DFT results

Calculations on RuO(Me-amd) on Ru(10-11) (Me-amd: N,N'-dimethylacetamidinate) with rev-vdW-DF2 yield a Ru-N bond length within the adsorbate of 2.11 Å and a Ru-O bond length within the adsorbate of 2.01 Å.